TASK gives La on Si's site near the interface of SiO2 on Si(001) (model 3) (2.0 Å into the amorphous SiO2 from interface 2, at a site bonded to 4 O) (remark: one site in one model; shallow levels aren't counted) a stable charge q for EV ≤ EF ≤ EC of Si of -1 e.
HISS predicts that an O vacancy near the interface of HfO2/SiO2 on Si(001) (model 2) (1.6 Å into the amorphous SiO2 from interface 3, the second interface of SiO2 with HfO2, at a site bonded to 1 Hf + 2 Si) (remark: one site in one model; shallow levels aren't counted) has a stable charge q for EV ≤ EF ≤ EC of Si of 0.00 e.
HISS gives O interstitial close to the Si(001)/HfO2 interface (7.8 Å into the Si from interface 2, the lower (001) face of Si against HfO2, bonded to 2 Si at charge 0) (remark: one site in one model; shallow levels aren't counted) a stable charge q for EV ≤ EF ≤ EC of Si of 0.00 e.
hybrid DFT (HSE06) gives O interstitial close to the Si(001)/Al2O3 interface (7.7 Å into the Si from interface 2, the lower (001) face of Si against Al2O3, bonded to 2 Si at charge 0) (remark: one site in one model; shallow levels aren't counted) a stable charge q for EV ≤ EF ≤ EC of Si of 0.00 e.
hybrid DFT (HSE06) predicts that V_O near the interfaces of a Hf0.5Zr0.5O2/SiO2 bilayer on Si(001) (0.2 Å into the Si from interface 4, the lower (001) face of Si against SiO2, at a site bonded to 2 Si) (remark: one site in one model; shallow levels aren't counted) has a stable charge q for EV ≤ EF ≤ EC of Si of 0.00 e.